crystal & space group & system & functional & remark & result \\
\hline
hexagonal Mg$_{14}$GaSn & P-6m2 & neutral N interstitial (N$_{i}$), supercell size: 32 atoms & PBEsol & - & density of states within about 0.4 eV of the Fermi level 0.406 states/eV per atom \\
hexagonal Sr$_{4}$Zn$_{2}$AlSi$_{5}$ & P-6m2 & neutral interstitial Sr (Sr$_{i}$), supercell size: 36 atoms & HISS & - & density of states within about 0.4 eV of the Fermi level 0.266 states/eV per atom \\
BaInGa2Ge & C2 & Si substituting for Ge, 1 in 5 & SG4 & - & density of states within about 0.4 eV of the Fermi level 0.372 states/eV per atom \\
TiNbZn4 & F-43m & neutral Zn vacancy, 24-atom cell & HSE06 & - & density of states within about 0.4 eV of the Fermi level 0.705 states/eV per atom \\
hexagonal Ta$_{3}$Nb$_{2}$N$_{5}$ & P-6m2 & C-on-N substitution (C$_{N}$) (next to 6 Nb), C doping level: 6.67% & PBEsol & - & density of states within about 0.4 eV of the Fermi level 0.220 states/eV per atom \\
C15 YbFe2 & Fd-3m & neutral Fe-on-Yb antisite, 24-atom cell & r2SCAN & 4f moments left out & density of states within about 0.4 eV of the Fermi level 1.010 states/eV per atom; spin polarisation near the Fermi level -64.13 %; net spin moment of the cell 39.1 μB; largest spin moment on one atom 3.056 μB \\
cubic PtZn$_{3}$ & Pm-3m & neutral H interstitial (H$_{i}$), supercell size: 32 atoms & HSE06 & - & density of states within about 0.4 eV of the Fermi level 0.213 states/eV per atom \\
TaSi2 & P3112 & Au substituting for Ta, 1 in 9 & AM05 & - & density of states within about 0.4 eV of the Fermi level 0.308 states/eV per atom \\
TlCoF6 & R-3 & Ir substituting for Co, 1 in 4 & PBEsol & - & density of states within about 0.4 eV of the Fermi level 0.491 states/eV per atom; spin polarisation near the Fermi level -81.85 %; net spin moment of the cell 12 μB; largest spin moment on one atom 2.933 μB \\
AlB2-type NbB2 & P6/mmm & Br substituting for B, 6.25% Br & r2SCAN & - & density of states within about 0.4 eV of the Fermi level 0.330 states/eV per atom \\
monoclinic Cu$_{4}$GaTe$_{5}$ & Cm & neutral Ga-on-Cu antisite (Ga$_{Cu}$) (site 1 of 4), supercell size: 30 atoms & r²SCAN+SOC & - & density of states within about 0.4 eV of the Fermi level 0.451 states/eV per atom \\
tetragonal CrPt$_{2}$Pd & P4/mmm & Mn-on-Cr substitution (Mn$_{Cr}$), substituted fraction x = 1/8 & PBEsol & - & density of states within about 0.4 eV of the Fermi level 1.114 states/eV per atom; spin polarisation near the Fermi level 54.64 %; largest spin moment on one atom 3.778 μB \\
tetragonal Pd$_{15}$CuIn$_{4}$ & P4/mmm & - & OFR2 & - & density of states within about 0.4 eV of the Fermi level 0.804 states/eV per atom \\
tetragonal ZrPd$_{2}$ & I4/mmm & - & HSE06 & - & density of states within about 0.4 eV of the Fermi level 0.437 states/eV per atom \\
Y2Ni3IrGe4 & P-4m2 & neutral Ge-on-Ni antisite (4-fold site), 30-atom cell & PBEsol & - & density of states within about 0.4 eV of the Fermi level 0.448 states/eV per atom \\
rhombohedral ZrTa$_{2}$Ir$_{2}$Ga$_{2}$ & R-3m & neutral missing Ir atom (V$_{Ir}$), supercell size: 28 atoms & r2SCAN & - & density of states within about 0.4 eV of the Fermi level 0.499 states/eV per atom \\
Ba2Zn4AlSn3 & P-4m2 & - & r2SCAN & doubtful & density of states within about 0.4 eV of the Fermi level 0.251 states/eV per atom \\
orthorhombic Mg$_{3}$WN$_{3}$ & Cmcm & - & vdW-DF3-opt2 & - & density of states within about 0.4 eV of the Fermi level 0.061 states/eV per atom \\
1T-NbS$_{2}$ & - & Si-on-S substitution (Si$_{S}$), substituted fraction x = 1/18 & rVV10 & - & density of states within about 0.4 eV of the Fermi level 0.532 states/eV per atom \\
orthorhombic Ba$_{2}$Mg$_{4}$In$_{3}$Ga & C222 & Sn-on-In substitution (Sn$_{In}$) (4-fold site), substituted fraction x = 1/9 & r2SCAN & - & density of states within about 0.4 eV of the Fermi level 0.562 states/eV per atom \\
Ti$_{3}$ZnC$_{2}$ MAX phase & - & neutral missing C atom (V$_{C}$), supercell size: 48 atoms & SOGGA & - & density of states within about 0.4 eV of the Fermi level 0.556 states/eV per atom \\
tetragonal CaIr$_{2}$Sn$_{2}$ & P4/nmm & neutral missing Ir atom (V$_{Ir}$) (4-fold site), supercell size: 30 atoms & r2SCAN & - & density of states within about 0.4 eV of the Fermi level 0.478 states/eV per atom \\
hexagonal Th$_{7}$Te$_{12}$ & P-6 & - & r2SCAN & - & density of states within about 0.4 eV of the Fermi level 0.389 states/eV per atom \\
cubic perovskite BaNbO3 & Pm-3m & - & r²SCAN-L & doubtful & density of states within about 0.4 eV of the Fermi level 0.302 states/eV per atom \\
tetragonal TaCo$_{2}$Al$_{5}$ & I4/mmm & neutral missing Ta atom (V$_{Ta}$), supercell size: 40 atoms & MS-B86bl & - & density of states within about 0.4 eV of the Fermi level 0.302 states/eV per atom \\
Ti5CN4 & I4/mmm & - & HSE06 & - & density of states within about 0.4 eV of the Fermi level 0.315 states/eV per atom \\
rhombohedral Pd$_{6}$Ga$_{6}$Al$_{2}$Cd & R-3 & - & r2SCAN & doubtful & density of states within about 0.4 eV of the Fermi level 0.255 states/eV per atom \\
MnAu7 & I4/mmm & neutral Mn-on-Au antisite (site 2 of 3), 32-atom cell & HSEsol & - & density of states within about 0.4 eV of the Fermi level 0.256 states/eV per atom; spin polarisation near the Fermi level 2.34 %; net spin moment of the cell 4.436 μB; largest spin moment on one atom 4.619 μB \\
hexagonal Ti$_{11}$SbAl$_{4}$C$_{8}$ & P-6m2 & middle pair & r²SCAN+SOC & - & density of states within about 0.4 eV of the Fermi level 0.338 states/eV per atom \\
Zr2Ti2VC5 & R-3m & B substituting for C (next to 3 Ti and 3 Zr), 1 in 20 & HSE06 & - & density of states within about 0.4 eV of the Fermi level 0.189 states/eV per atom \\
ScTi2Al4 & I4/mmm & neutral Sc interstitial, 28-atom cell & r²SCAN+D3(BJ)-ATM & - & density of states within about 0.4 eV of the Fermi level 0.728 states/eV per atom \\
cubic SrCu$_{7}$O$_{12}$ & Im-3 & Zn-on-Cu substitution (Zn$_{Cu}$) (4-fold site), substituted fraction x = 1/14 & r²SCAN+rVV10 & - & density of states within about 0.4 eV of the Fermi level 0.419 states/eV per atom \\